DFT results

Q: What does LDA give for Nb4W2CoNi (R-3m, #166) (-1% equibiaxial strain in (0001))?
A: The magnetic moment is 0.07 μ_B/atom.

Task: estimate the rMS-RPBEl result for AuPd2CoSn2 (P3m1, #156).
Answer: volume per atom 16.3 Å³/atom